{"compound": "Ta solute at the Σ9 (221)[1-10] STGB in fcc Cu", "system": "substituting for Cu, 5.21 solute atoms per nm²", "method": "PBEsol + Landauer transport", "remark": "the same calculation in r2SCAN missed its lab check on pure metals' clean boundaries; the solute changed the boundary's structure; may not be converged", "ΔγGB (specific resistance change from the clean GB) [fΩ m²]": 0.473, "specific resistance [fΩ m²]": 0.719, "average reflection probability R [%]": 45.1, "Landauer G/A [×10¹⁵ S/m²]": 0.6267}